DFT results

the cleavage of the B–O bond in the borosilicate glass model cluster B(OH)2-OSi(OH)3 by aqueous H3PO4 (microsolvated by 4 extra waters, 1 mol/L etchant, associative route) was studied in LC-ωPBE-D3(BJ)/SMD//B3LYP-D4 (remark: this method missed its lab check), where its Gibbs energy of the reactant complex relative to the separated reactants (25 °C) equals 14.7 kJ/mol, its Gibbs energy of the first transition state relative to the separated reactants (B-O forms, 25 °C) equals 38.2 kJ/mol, its Gibbs energy of the first intermediate relative to the separated reactants (adduct, 25 °C) equals 25.2 kJ/mol, its Gibbs energy of the second transition state relative to the separated reactants (H transfer, 25 °C) equals 44.1 kJ/mol, its Gibbs energy of the second intermediate relative to the separated reactants (adduct, 25 °C) equals 41.4 kJ/mol and its Gibbs energy of the third transition state relative to the separated reactants (B-O breaks, 25 °C) equals 53.5 kJ/mol.
Within r2SCAN, an In atom (bonded to 6 O; 3.95 Å from the defect) at an O vacancy (charge 0; the missing O was bonded to 3 In; nearest metals In at 1.5 Å, In at 2.3 Å, In at 2.8 Å, In at 3.8 Å and In at 3.9 Å) in amorphous indium gallium zinc oxide with an atomic ratio of In:Ga:Zn = 4:1:1 (remark: not checked against measurements; a learned potential made the glass; includes a lasting rearrangement of the glass; with the core hole its sign may differ) is found to have an initial-state In 1s binding-energy shift (relative to its element's mean in the defect-free film) of -0.54 eV and an initial-state In 1s binding-energy shift (relative to the same atom without the defect) of -0.21 eV.
Within LAK + Landauer transport, the molybdenum-containing Σ = 3 (111)[1-10] symmetrical tilt (coherent twin) boundary in face-centred cubic Rh (on Rh sites, solute coverage 3.2 atoms/nm²) (remark: the same calculation in r2SCAN missed its lab check on pure metals' clean boundaries; may not be converged) is found to have a specific resistance added to the clean boundary's of 0.14 fΩ m², a specific resistance of 0.207 fΩ m², a mean electron reflection probability of 31.7 % and a Landauer conductance per area of 1.527 ×10¹⁵ S/m².
Within B3LYP-D4/C-PCM with 12 explicit outer waters, the aqueous species Ta(C2H4O2)(OH)4⁻ (octahedral, singlet, ligand bound by 2 alcohol O; ligand, in any protonation state: ethylene glycol) is found to have a mean bond length from Ta to the ligand's alcohol O of 2.030 Å, a mean bond length from Ta to hydroxide of 1.995 Å, a number of hydrogen bonds donated to the outer waters of 4 and a number of hydrogen bonds accepted from the outer waters of 7.
Within r²SCAN+rVV10, reconstructed hydroxylated tetragonal SrTiO3(001) with SrO termination, μ2-OH bridging two Sr plus lattice OH, after adsorption of 1.7 HCl/nm² (1.21 nm² slab cell) (remark: a rebuilt layer, which a real surface needn't reach; from a provisional projection) is found to have a mean ICOHP of the intact back bonds to O before the modification (surface Sr bonded to 1 Cl of the added atoms) of -0.76 eV and a mean ICOHP of the intact back bonds to O after the modification (surface Sr bonded to 1 Cl of the added atoms) of -0.71 eV.
Carbon at the nitrogen position neighboring the hydrogen interstitial in c-BN (charge -1, spin 1/2, about Cs symmetry, nucleus: C with 4 B at 1.52 to 1.56 Å, part of the defect, 1.52 Å from the atom with the most spin) was studied in PBEsol on HSE06 geometries (remark: this charge is never the stable one), where its isotropic ¹³C hyperfine coupling a equals -6.81 MHz, its axial ¹³C hyperfine coupling b (A∥ = a + 2b) equals 2.63 MHz and its net spin on the atom (in its Voronoi cell) equals 0.018 electrons.
Within rev-vdW-DF2, the band of the free O-H stretch of hydrogen-bonded OH2 bonded to La (one mode per cell) at the reacting site after the step La-O-H* + Hf(NMe2)4 → La-O-Hf(NMe2)3* + HNMe2 (earlier: LaCp3 binds at O-H and loses Cp as CpH, then H2O replaces the grafted group's Cp with OH, releasing CpH (twice)) on hydroxylated (101) face of α-cristobalite SiO2 with 4.9 OH nm⁻² present as single silanols (1.6 nm² per periodic cell) (remark: other bonds also changed, which the equation doesn't show; the product may have lower forms) is found to have a mean length of the stretching bonds of 0.971 Å.
Within r2SCAN, an O vacancy with added 2 F near the interface of amorphous HfO2 on amorphous Al2O3 (0.1 Å into the amorphous Al2O3 from interface 1) (remark: one site in one model; the defect moves or rebonds away from this site; a lower structure may be missing; includes a wider rearrangement of the stack; its depth differs with its charge; not checked against measurements) is found to have a binding energy (positive if bound) relative to 2 separate atoms of interstitial F 5.2 Å into the amorphous HfO2 (Fermi level at the VBM of amorphous HfO2) of 1.55 eV and a binding energy (positive if bound) relative to 2 separate atoms of interstitial F 5.2 Å into the amorphous HfO2 (Fermi level at mid-gap of amorphous HfO2) of 0.58 eV.